First-principles data

According to r²SCAN on HSE06 geometries, a complex of substitutional strontium on the hafnium site and an oxygen vacancy (Sr_Hf–V_O) in HZO [Pc, No. 7] (polar orthorhombic phase, alternating Hf/Zr (001) layers, charge state -1, S = 1/2, O site coordinated by 2 Hf and 1 Zr (average distance 2.11 Å), approximately C1 symmetry) has a total spin population on the Hf atoms of 0.17 electrons, a total spin population on the O atoms of 0.31 electrons, a total spin population on the Sr atoms of 0.15 electrons and a total spin population on the Zr atoms of 0.36 electrons. At the transition-state theory on r²SCAN+rVV10 with RPBE's prefactor level, a single Sn adatom at a close-packed step of fcc Co(100) (remark: this method missed its lab check on barriers; the prefactor is assumed, and may be tenfold off) shows an interlayer mass-transport rate per path, exchange mechanism, downward, at 25 °C of 0.18 s⁻¹, an interlayer mass-transport rate per path, exchange mechanism, downward, at 100 °C of 74 s⁻¹, an interlayer mass-transport rate per path, exchange mechanism, downward, at 250 °C of 72000 s⁻¹ and an interlayer mass-transport rate per path, exchange mechanism, downward, at 400 °C of 3.3e+06 s⁻¹. According to rev-vdW-DF2//r²SCAN+rVV10, the removal of one surface atom as PdBr2(g) on bare Pd(111) following bromine adsorption, 15.3 × 10¹⁴ cm⁻² Br added (0.79 nm² surface cell) (remark: not checked against measurements; a rebuilt layer, which a real surface needn't reach; an upper bound; its electronic state is in doubt; r2SCAN+rVV10's magnetism here may be an artefact) has a minimum removal energy over the sites sampled, any ligands coming from the surface of 2.93 eV. According to r²SCAN, substitutional vanadium on the yttrium site in cubic yttrium oxide (yttrium site having 6 oxygen neighbours, mean distance 2.28 Å, excess of spin-up over spin-down worth 2 μB at charge 0 and 3 μB at charge -1) (remark: the host also self-traps holes; such values missed their lab check) has an emission linewidth at 0 K for hole capture by the -1 charge state of 0.58 eV.